According to r²SCAN+rVV10 on rev-vdW-DF2 geometries, one calcium atom on an unsupported 1H-TaS2 monolayer with a pair of sulfur vacancies stacked directly above one another in the two faces (remark: this method missed its lab check; noisy, as this method makes the sheet falsely magnetic) has a transition-state energy for penetration relative to the free atom of -1.57 eV and an E_TS for penetration vs. adatom on the pristine sheet of 3.42 eV.

At the RPBE on r²SCAN+rVV10 geometries level, one Hf atom on free-standing monolayer 1H-MoS2 with Nb in place of one Mo (remark: the same calculation in r2SCAN+rVV10 missed its lab check) shows a transition-state energy for penetration relative to the free atom of -0.39 eV and an E_TS for penetration vs. adatom on the pristine sheet of 1.54 eV.

According to r²SCAN+rVV10, one Pb atom on free-standing graphene with a divacancy (remark: this method missed its lab check; the highest hop lies on one face, not in the crossing) has a transition-state energy for penetration relative to the free atom of -1.63 eV, an energy at the through-sheet saddle point with respect to bulk lead of 1.47 eV and an E_TS for penetration vs. adatom on the pristine sheet of -1.16 eV.

According to RPBE on r²SCAN+rVV10 geometries, one Nb atom on free-standing monolayer h-BN with a four-atom hole (one N and its three neighbours) whose 6 rim atoms each carry one H (remark: the same calculation in r2SCAN+rVV10 missed its lab check) has a transition-state energy for penetration relative to the free atom of 0.47 eV and an E_TS for penetration vs. adatom on the pristine sheet of 0.94 eV.

According to rev-vdW-DF2 on r²SCAN+rVV10 geometries, single Ta atom on freestanding pristine monolayer 1T-TiS2 (remark: the same calculation in r2SCAN+rVV10 missed its lab check) has a transition-state energy for penetration relative to the free atom of -5.96 eV.

At the r²SCAN+rVV10 level, lone indium atom on a free-standing one-layer 1T-PtSe2 membrane with one missing Se atom in the top face (remark: this method missed its lab check; may not be converged; the highest hop lies on one face, not in the crossing) shows a transition-state energy for penetration relative to the free atom of -1.44 eV, an energy at the through-sheet saddle point with respect to bulk indium of 1.21 eV and an E_TS for penetration vs. adatom on the pristine sheet of 0.29 eV.

At the RPBE on r²SCAN+rVV10 geometries level, Cu adatom on free-standing graphene with a F-passivated six-atom pore (one ring missing), one F on each of the 6 rim atoms (remark: the same calculation in r2SCAN+rVV10 missed its lab check) shows a transition-state energy for penetration relative to the free atom of 1.27 eV and an E_TS for penetration vs. adatom on the pristine sheet of 1.17 eV.

According to HSE06+rVV10 on r²SCAN+rVV10 geometries, one Ni atom on free-standing monolayer 1H-MoSe2 with two Se vacancies, one in each face and as close as they can be (remark: the same calculation in r2SCAN+rVV10 missed its lab check; the top is a crossing of two electronic states) has a transition-state energy for penetration relative to the free atom of -1.62 eV and an E_TS for penetration vs. adatom on the pristine sheet of 0.35 eV.

At the r²SCAN+rVV10 level, one Ni adatom on 6% biaxially tensile-strained free-standing monolayer 1H-MoS2 with two S vacancies, one on each face, as near as they can be (remark: this method missed its lab check; the saddle is unconfirmed; a lower path may be missing) shows a transition-state energy for penetration relative to the free atom of -5.12 eV, an energy at the through-sheet saddle point with respect to bulk nickel of -0.28 eV and an E_TS for penetration vs. adatom on the pristine sheet of -1.56 eV.

According to HSE06+rVV10 on r²SCAN+rVV10 geometries, isolated Hf atom on a suspended pristine InSe monolayer (remark: the same calculation in r2SCAN+rVV10 missed its lab check; the atom pulls one of the sheet's from its place) has a transition-state energy for penetration relative to the free atom of -3.44 eV.

At the r²SCAN+rVV10 level, one Ir atom on free-standing 1L 1H-MoS2 with a 21.8°-misoriented 5-7 tilt boundary with S-S bonds (remark: this method missed its lab check; the path didn't fully converge) shows a transition-state energy for penetration relative to the free atom of -5.77 eV, an energy at the through-sheet saddle point with respect to bulk iridium of 1.81 eV and an E_TS for penetration vs. adatom on the pristine sheet of -2.57 eV.

At the RPBE on r²SCAN+rVV10 geometries level, one Ir atom on free-standing graphene with a four-atom hole (one C and its three neighbours) whose 6 rim atoms each carry one H (remark: the same calculation in r2SCAN+rVV10 missed its lab check) shows a transition-state energy for penetration relative to the free atom of -1.13 eV and an E_TS for penetration vs. adatom on the pristine sheet of -0.48 eV.